Computed values

compound	symmetry	case	theory	remark	result
Ru5GeSi4	P4/mmm	(110) surface, 4.1 Å film	GGA-PBEsol	-	surface energy 2.02 J/m²
CoRb2O3	#64	(001) surface, slab thickness = 13.0 Å	GGA-PBEsol	not the ground state	electron affinity 2.95 eV
InCo2Nb2	#127	(100) surface, slab thickness = 10.5 Å	LDA	-	work function 4.41 eV
ordered Ga0.25Al0.75Sb	#156	-	HSE	-	calculated widest gap near the Fermi level 1.140 eV; calculated gap between filled and empty levels 1.140 eV
Ga4CuIr2Sr	#166	-	vdW-DF-cx	doubtful: it includes the strain energy of another functional's geometry	energy of formation -0.34 eV per atom
RhZrMg	#62	(010) surface, slab thickness = 9.4 Å	SevenNet-0 (machine-learned potential)	-	surface energy 1.08 J/m²
Al8Ir2Ge	#12	(010) surface, slab thickness = 14.2 Å	GGA-PBEsol	-	density of states within about 0.2 eV of the Fermi level 0.337 states/eV per atom
MgRh2Zn2	P4/mbm	(100) surface, 3.4 Å film	HSE	-	work function 4.22 eV
SnAuSb2	#65	(100) surface, slab thickness = 5.9 Å	PET-OMat-S (machine-learned potential)	-	surface energy 0.20 J/m²
ordered Sr1.5Ca0.5Zn	#99	(110) surface, slab thickness = 5.4 Å	r2SCAN+SOC	-	calculated band gap 0.00 eV
Cu2Y2Mg	#127	neutral vacancy on the magnesium sublattice, 30-atom supercell	HSE	-	density of states within about 0.4 eV of the Fermi level 0.718 states/eV per atom
AlCuCoIr	#216	(110) surface, slab thickness = 4.1 Å	r²SCAN	-	mean distance to the nearest neighbour 2.525 Å; distance between the film's outermost nuclei 2.518 Å; shortest distance between two atoms 2.504 Å
Al3Cu7Ag2	#44	-	r²SCAN	-	density of states within about 0.4 eV of the Fermi level 0.270 states/eV per atom
BaAl2S4	-	(100) film, about 8 Å thick (on the ordered crystal's own axes), with O for the outermost S	HISS	-	ionization potential 6.75 eV
Pt2CuAl	I4/mmm	-	r2SCAN+D3(BJ)+SOC	-	density of states within about 0.4 eV of the Fermi level 0.249 states/eV per atom
Ba5Ta4O15	P-3m1	-	HSE	doubtful: it includes the strain energy of another functional's geometry	energy of formation -3.16 eV per atom